DFT results

Calculations on a Si atom (bonded to 2 N and 2 C) of intact adsorbed SiMe2(NMe2)2 on bare bixbyite In2O3(111) (coverage 0.56 per nm²) with PBEsol ΔSCF on r2SCAN+rVV10 geometries (remark: its lab check passed, but had no case like this) yield a binding energy E_b of the silicon 2p3/2 level with respect to the vacuum level of the surface without adsorbates (calibrated to one measured line) of 106.98 eV.
Calculations on a surface Si atom (bonded to Si and 4 Ti, and to Ti of the adsorbate; level with the adsorbate-free surface's top heavy atom) beside reacted Ti(NEtMe)4 (split into C9H24N3Ti (on Si and Ti) and C3H8N (on Ti)) on bare C54-TiSi2(001) (coverage 0.64 per nm²) with PBEsol ΔSCF on r2SCAN+rVV10 geometries (remark: its lab check passed, but had no case like this; the thin slab distorts; the surface is metastable, as it has a lower form; other products may be lower) yield a Si 2p3/2 BE (vs. E_F, one-point calibration to experiment) of 98.93 eV and a Si 2p3/2 CLS relative to the substrate component of -0.23 eV.
Calculations on a Si atom (bonded to O and 3 C) of intact adsorbed SiMe3(OMe) on bare m-HfO2(-111) surface (adsorbed at a surface density of 0.76 × 10¹⁴ per cm²) with HSE06 ΔSCF on r2SCAN+rVV10 geometries (remark: its lab check passed, but had no case like this) yield a binding energy E_b of the silicon 2p3/2 level with respect to the vacuum level of the surface without adsorbates (calibrated to one measured line) of 106.84 eV.
Calculations on a surface Si atom (bonded to O and 2 C, and to O of the adsorbate; 1.4 Å below the adsorbate-free surface's top heavy atom) beside reacted SOCl2 (turned into CH3Cl2OS (with CH3 from the slab, on Si)) on (101) surface of α-cristobalite SiO2 bearing 2.4 trimethylsiloxy and 2.4 OH groups per square nanometer (adsorbed at a surface density of 0.61 × 10¹⁴ per cm²) with PBEsol ΔSCF on r2SCAN+rVV10 geometries (remark: its lab check passed, but had no case like this; one of several forms of this termination; other products may be lower) yield a binding energy E_b of the silicon 2p3/2 level with respect to the vacuum level of the surface without adsorbates (calibrated to one measured line) of 106.40 eV and a Si 2p3/2 CLS relative to the substrate component of -1.19 eV.
Calculations on a Si atom (bonded to O and 3 C) of intact adsorbed SiMe3(OH) on Rh(111) (clean surface) (adsorbed at a surface density of 1.01 × 10¹⁴ per cm²) with RPBE ΔSCF on r2SCAN+rVV10 geometries (remark: its lab check passed, but had no case like this; the hole is probably overscreened in this small cell) yield a Si 2p3/2 BE (vs. E_F, one-point calibration to experiment) of 101.07 eV.
With RPBE ΔSCF on r2SCAN+rVV10 geometries, we obtain for a Si atom (in SiH; bonded to H, and to 3 Co of the surface) of the adsorbed product of the step SiH3* → SiH2* + H* (earlier: SiH4 dissociates at its bond to H) on Co(0001) (clean surface) (adsorbed at a surface density of 1.19 × 10¹⁴ per cm²) (remark: its lab check passed, but had no case like this; the product may have lower forms) a Si 2p3/2 BE (vs. E_F, one-point calibration to experiment) of 99.36 eV.
With r2SCAN ΔSCF on r2SCAN+rVV10 geometries, we obtain for a surface Si atom (bonded to 3 O, and to O of the adsorbate; 1.9 Å below the adsorbate-free surface's top heavy atom) beside reacted CF3COOH (inserted into a surface Si-N bond) on amorphous Si2N2O with 1.7 NH2, 3.4 OH and 3.4 NH per nm² (coverage 0.85 per nm²) (remark: its lab check passed, but had no case like this; one small patch, and a learned potential made the glass; the surface is metastable, as it has a lower form; other products may be lower) a binding energy E_b of the silicon 2p3/2 level with respect to the vacuum level of the surface without adsorbates (calibrated to one measured line) of 107.51 eV, a Si 2p3/2 CLS relative to the substrate component of 0.84 eV, an initial-state contribution to the Si 2p3/2 core-level shift relative to the substrate peak of 0.40 eV and a Si 2p3/2 XPS shift due to final-state effects, measured from the substrate's own peak of 0.44 eV.
Calculations on a Si atom (in C4H12NSi; bonded to 2 H and N, and to Ge of the surface) of the adsorbed product of the step Ge-H* + SiH2(NEt2)2 → Ge-SiH2(NEt2)* + HNEt2 on Ge(100)-(2×1) with the dangling bond of every dimer atom saturated by one H (adsorbed at a surface density of 0.78 × 10¹⁴ per cm²) with r2SCAN ΔSCF on r2SCAN+rVV10 geometries (remark: its lab check passed, but had no case like this; the product may have lower forms) yield a binding energy E_b of the silicon 2p3/2 level with respect to the vacuum level of the surface without adsorbates (calibrated to one measured line) of 104.94 eV.